Computed values

With r2SCAN, we obtain for YMg3Co (P2_1/m) a fractional change in magnetic moment per fractional change in volume of 2.37 and a bulk modulus (K) of 44.3 GPa. With r2SCAN, we obtain for Mn4Al3 (C2/m) a fractional change in magnetic moment per fractional change in volume of 1.02 and a bulk modulus (K) of 72.9 GPa. Calculations on V5Mn4Rh (P4/mmm) with r2SCAN yield a fractional change in magnetic moment per fractional change in volume of 1.86 and a bulk modulus (K) of 108 GPa. With r2SCAN, we obtain for Ti6FeNi (I4/mmm) a fractional change in magnetic moment per fractional change in volume of 6.84 and a bulk modulus (K) of 125 GPa.